Simulation summary

## CaAlSiN3 (P21), (100) surface
r2SCAN meta-GGA results
remark: about 0.3 eV more on a face of like energy
ionization potential (semilocal DFT): 3.86 eV
depth of the conduction band minimum below the vacuum level in semilocal DFT: 0.02 eV

## Sr₅Nb₄O₁₅(0001) surface (P3̄c1, No. 165), atoms: as cut, against: water
r2SCAN+rVV10 results
ionization potential (semilocal DFT): 3.85 eV
depth of the conduction band minimum below the vacuum level in semilocal DFT: 0.44 eV

## Mg₂MnWO₆(101̄0) surface (R3, No. 146)
r2SCAN+U+rVV10 results
ionization potential (semilocal DFT): 4.77 eV
depth of the conduction band minimum below the vacuum level in semilocal DFT: 2.40 eV

## CuGaSnS4 (I-4), (110) surface
r2SCAN+rVV10 results
ionization potential (semilocal DFT): 6.07 eV
depth of the conduction band minimum below the vacuum level in semilocal DFT: 4.59 eV

## KAlTe₂(001) surface (C2/c, No. 15)
r2SCAN+rVV10 results
ionization potential (semilocal DFT): 4.99 eV
depth of the conduction band minimum below the vacuum level in semilocal DFT: 2.51 eV

## Zn₂SiS₄(112) surface (I4̄2m, No. 121)
r2SCAN meta-GGA results
remark: from the mean of two faces 0.8 eV apart
ionization potential (semilocal DFT): 7.54 eV
depth of the conduction band minimum below the vacuum level in semilocal DFT: 4.11 eV

## RbCdBr3 (Pnma), (101) surface
r2SCAN meta-GGA results
ionization potential (semilocal DFT): 6.84 eV
depth of the conduction band minimum below the vacuum level in semilocal DFT: 3.35 eV

## rhombohedral antimony tritelluride(0001) surface
r2SCAN+rVV10 results
ionization potential (semilocal DFT): 4.65 eV
depth of the conduction band minimum below the vacuum level in semilocal DFT: 4.35 eV

## ScSeS(201) surface (C2/m, No. 12)
r2SCAN+rVV10 results
ionization potential (semilocal DFT): 6.86 eV
depth of the conduction band minimum below the vacuum level in semilocal DFT: 5.66 eV

## orthorhombic perovskite strontium zirconium oxide(010) surface (Pnma, No. 62)
r2SCAN meta-GGA results
remark: from the mean of two faces 1.6 eV apart; about 1.6 eV more on a face of like energy
ionization potential (semilocal DFT): 5.18 eV
depth of the conduction band minimum below the vacuum level in semilocal DFT: 0.90 eV

## PbUO4 (Pbcm), (010) surface, against: TiO2
r2SCAN+rVV10 results
ionization potential (semilocal DFT): 5.42 eV
depth of the conduction band minimum below the vacuum level in semilocal DFT: 3.80 eV

## La3AlO6 (Cmc21), (110) surface, atoms: as cut
r2SCAN+rVV10 results
ionization potential (semilocal DFT): 5.58 eV
depth of the conduction band minimum below the vacuum level in semilocal DFT: 0.90 eV